Simulation summary

TM predicts that the Cr2ScTe4 (110) surface in C2/m (11.3 Å thin film) has a near-Fermi-level density of states (DOS, window half-width ≈ 0.2 eV) of 0.425 states/eV per atom, a DOS spin polarization near E_F of 98.82 % and a highest spin magnetic moment among all atomic sites of 3.604 μB.

PBEsol gives WSO2 in Cmmm a formation energy of -1.2 eV/atom.

HSE06 gives a substitutional Re impurity at the Mg site (ReMg) in chalcopyrite MgSiP2 (doped with 25% rhenium) a theoretical HOMO-LUMO gap of 0.000 eV.

mBEEF predicts that a neutral vacant Rh site (VRh) in GaRhMg4 in I4/mcm (24-atom host supercell) has a near-Fermi-level density of states (DOS, window half-width ≈ 0.4 eV) of 0.381 states/eV per atom.